First-principles data

Q: What does r2SCAN+D3(BJ)-ATM give for Ag2CuAlSe4 (space group I-4)?
A: The density of states within about 0.4 eV of the Fermi level is 0.620 states/eV per atom.